Computed values

- ScNi₄Si (space group #194), (112̄4) face, non-spin-polarized: r2SCAN surface energy per unit area 2.03 J m⁻²
- CaPd2As2 (space group Pccn), (021) surface: r2SCAN surface energy per unit area 0.69 J m⁻²
- Pd3PbSn5 (space group P4/nmm), (001) surface: r2SCAN surface energy per unit area 0.60 J m⁻²
- Rh2HfSn (space group I4/mmm), (213) surface: r2SCAN surface energy per unit area 1.69 J m⁻²
- Ti2RuAu2 (space group I4/mmm), (110) surface: r2SCAN surface energy per unit area 1.41 J m⁻²
- Mo₃Pd₂ (space group #139), (001) face: r2SCAN surface energy per unit area 2.01 J m⁻²
- bismuth orthoniobate (BiNbO₄) (space group #15), (121) face: r2SCAN surface energy per unit area 0.54 J m⁻²
- NaNbTe₂ (space group #11), (001) face: r²SCAN+rVV10 surface energy per unit area 0.56 J m⁻²
- RbBa₂Sr₂Ca₂H₅S₄ (space group #68), (110) face: r2SCAN surface energy per unit area 0.53 J m⁻²
- CuNbO₃ (space group #12), (201̄) face: r2SCAN surface energy per unit area 0.38 J m⁻²
- BaSrCu₄O₄ (space group #119), (103) face: r2SCAN surface energy per unit area 0.82 J m⁻²
- Pt2SbP7F24 (space group R3m), (11-20) surface: r²SCAN+rVV10 surface energy per unit area 0.10 J m⁻²
- Rb₂Na (space group #194), (112̄1) face: r²SCAN+rVV10 (remark: perhaps lowered by a distortion) surface energy per unit area 0.10 J m⁻²
- Ru₃Ge (space group #194), (0001) face: r2SCAN (remark: perhaps lowered by a distortion) surface energy per unit area 1.72 J m⁻²
- Cs₅RbPtTe₂ (space group #38), (100) face: r²SCAN+rVV10 (remark: may be polar) surface energy per unit area 0.35 J m⁻²
- Pt₅CuAs (space group #123), (001) face: r²SCAN+rVV10 surface energy per unit area 1.29 J m⁻²